the gas-phase dissociative electron attachment e⁻ + GaEtCl → GaEt + Cl⁻ by ωB97M-V//ωB97X-D3(BJ) (remark: not checked against measurements) -> thermochemical threshold energy at 0 K -0.60 eV
TaOF2⁻ + F dissociation channel of electron attachment to an isolated TaOF3 molecule by ωB97M-V//ωB97X-D3(BJ) (remark: not checked against measurements) -> thermochemical threshold energy at 0 K 4.69 eV
gas-phase dissociative electron attachment e⁻ + TaCl4(dmae) → TaCl3(dmae) + Cl⁻, dmae: 2-dimethylaminoethoxo by B2GP-PLYP-D3(BJ)//ωB97X-D3(BJ) (remark: not checked against measurements) -> thermochemical threshold energy at 0 K 0.53 eV
appearance of H⁺ from gaseous HfH2 under electron impact (co-products: HfH + 2 e⁻) by ωB97M-V//ωB97X-D3(BJ) (remark: not checked against measurements; spin-contaminated) -> thermochemical threshold energy at 0 K 16.34 eV
gas-phase ion-pair formation e⁻ + ZrCl3(OPh) → ZrCl2(OPh)⁺ + Cl⁻ + e⁻ by r2SCAN-D4//ωB97X-D3(BJ) (remark: not checked against measurements) -> thermochemical threshold energy at 0 K 8.48 eV
gas-phase dissociative ionization e⁻ + PH(OMe) → PH⁺ + OCH3 + 2 e⁻ by B2GP-PLYP-D3(BJ)//ωB97X-D3(BJ) (remark: not checked against measurements) -> thermochemical threshold energy at 0 K 13.38 eV
the gas-phase dissociative ionization e⁻ + SiMe2(vinyl) → SiMe(vinyl) + CH3⁺ + 2 e⁻ by B2GP-PLYP-D3(BJ)//ωB97X-D3(BJ) (remark: not checked against measurements) -> thermochemical threshold energy at 0 K 12.37 eV
the gas-phase dissociative electron attachment e⁻ + W(tBu)F5 → WF5 + tBu⁻ by r2SCAN-D4//ωB97X-D3(BJ) (remark: not checked against measurements) -> thermochemical threshold energy at 0 K 2.07 eV
the gas-phase dissociative electron attachment e⁻ + SnHCl → SnCl⁻ + H by B2GP-PLYP-D3(BJ)//ωB97X-D3(BJ) (remark: not checked against measurements) -> thermochemical threshold energy at 0 K 1.12 eV
MoSF3⁻ + F dissociation channel of electron attachment to an isolated MoSF4 molecule by B2GP-PLYP-D3(BJ)//ωB97X-D3(BJ) (remark: not checked against measurements) -> thermochemical threshold energy at 0 K 2.14 eV
the gas-phase dissociative electron attachment e⁻ + Mo(NtBu)H → Mo(NtBu)⁻ + H by CCSD(T)//ωB97X-D3(BJ) (remark: not checked against measurements; some of this molecule's thresholds have a large triples correction) -> thermochemical threshold energy at 0 K 2.13 eV
dissociative electron capture by gaseous SiCl2Br2 to give SiClBr2 + Cl⁻ by B2GP-PLYP-D3(BJ)//ωB97X-D3(BJ) (remark: not checked against measurements) -> thermochemical threshold energy at 0 K 0.97 eV